Calculated properties

[r²SCAN+rVV10] CsNO2 (Cmcm, #63): net magnetic moment μ = 0.0 Bohr magnetons per atom
[r²SCAN+rVV10] YAl3C3 (P63/mmc, #194): net magnetic moment μ = 0.0 Bohr magnetons per atom
[DFT (r2SCAN)] Sr4CoO5 (Cmcm, #63): net magnetic moment μ = 0.0 Bohr magnetons per atom
[DFT (r2SCAN)] YZr3Si4 (Pmma, #51): net magnetic moment μ = 0.0 Bohr magnetons per atom
[DFT (PBE)] Mg3Pd (Fm-3m, #225): net magnetic moment μ = 0.0 Bohr magnetons per atom
[r²SCAN+rVV10] CuHgPS4 (Pna21, #33): net magnetic moment μ = 0.0 Bohr magnetons per atom
[DFT (r2SCAN)] ScPt2 (Fd-3m, #227): net magnetic moment μ = 0.0 Bohr magnetons per atom
[hybrid DFT (HSE06)] Ca2YTaO6 (P21/c): net magnetic moment μ = 0.0 Bohr magnetons per atom